First-principles data

- interfacial In in the Rh(111)/SiO₂(0001) coincidence interface (crystalline SiO₂, α-quartz structure, O-terminated), most compressed Rh site, solute density 1/0.81 nm⁻², coincidence cell 13:4, twist 13.9°, ε(SiO₂) = -1.5%, -1.5%: r²SCAN (remark: not checked against measurements; an idealized interface, with no sites tried inside the SiO2) solute segregation energy, referenced to a substitutional site in bulk Rh (negative values favour segregation) -0.90 eV
- Co solute atom at the Σ3 (112) symmetric tilt grain boundary about [11̄0] in fcc Rh, solute on the Rh site 3.6 Å away from the interface plane, boundary area of 0.71 nm² per solute atom: r²SCAN (remark: this method missed its lab check) solute segregation energy, referenced to a substitutional site in bulk Rh (negative values favour segregation) -0.05 eV
- cobalt at the coincidence-lattice interface between the (111) face of Rh and the (001) face of TiN, A = 1.00 nm² per solute, coincidence lattice of 16:11 surface meshes, azimuthal rotation 4.3°, TiN strained by 2.4% and -0.8%: RPBE (remark: not checked against measurements; an idealized interface, with no sites tried inside the TiN) energy change on moving the solute from a substitutional site in bulk Rh to the most stable segregation site -0.12 eV
- interfacial Co in the Rh(111)/two-layer graphene coincidence supercell, one solute per 0.81 nm² of interface, 13:16 surface-cell match, rotation angle 13.9°, graphene under -1.6% and -1.6% in-plane strain: rev-vdW-DF2 (remark: not checked against measurements; an idealized interface, with no sites tried inside the graphene) energy change on moving the solute from a substitutional site in bulk Rh to the most stable segregation site -0.18 eV